(210)-oriented orthorhombic Ni₂NbBO₆ surface [Pnma, No. 62]
functional: r²SCAN
ionization potential: 5.9 eV

Ho4OsTe [Pnma]
functional: r2SCAN+rVV10
shear modulus: 34 GPa
Young's modulus: 87 GPa

hexagonal NiTe
functional: r2SCAN+rVV10
remark: with most of the surface rearranged
elongation of the equilibrium shape: 1.18
flatness of the equilibrium shape: 1
share of the equilibrium shape on its main form of face: 99 %
mean surface energy of the equilibrium shape: 0.47 J/m²
formation energy of a 5 nm particle: -0.102 eV per atom
sphericity of the equilibrium shape: 0.89

orthorhombic Mg₆Rh [Cmcm, No. 63]
functional: r²SCAN
energy of formation: -0.2 eV per atom

triclinic Nd₈YCr₇O₂₄ [P1̄, No. 2]
functional: r2SCAN+U
density: 6.89 g/cm³
energy above competing phases: 34 meV/atom

monoclinic Sr₈CrHf₇N₁₆ [C2/m, No. 12]
functional: r2SCANh
remark: the magnetic order is undecided
net moment: 0.1 μB per atom

rhombohedral GeAs₂Se₄ [R3̄m, No. 166]
functional: HSE06+D3
calculated least direct gap: 0.71 eV
calculated band gap with spin-orbit coupling: 0.65 eV
density: 5.93 g/cm³
energy above competing phases: 55 meV/atom

monoclinic CuGa₅Se₈ [C2, No. 5]
functional: r2SCAN+rVV10
shear modulus: 29 GPa
Young's modulus: 73 GPa

tetragonal Al₂BiAs [I4̄2d, No. 122]
functional: an optimally tuned hybrid (PBE-based)
tuned share of exact exchange at short range: 29.7 %
spread of the Wannier function that it's tuned on: 4.12 Å²

trigonal Mg₃Nb₆O₁₁ [P3̄m1, No. 164]
functional: DD-RSH-CAM with spin-orbit coupling
calculated excess of the least direct gap over the band gap by DD-RSH-CAM: 0.50 eV

monoclinic Cd₂₄Zn₇NiO₃₂ [Cm, No. 8]
functional: r²SCAN
density: 6.44 g/cm³
energy above competing phases: 72 meV/atom
cohesive energy: 3.32 eV/atom

tetragonal Mg₂CdZnO₄ [I4̄2m, No. 121]
functional: r²SCAN
density: 4.71 g/cm³
energy above competing phases: 99 meV/atom
cohesive energy: 4.28 eV/atom